Ag4AuZn5 (P4/mmm)
functional: DFT (r2SCAN)
N(EF): 0.22 per eV per atom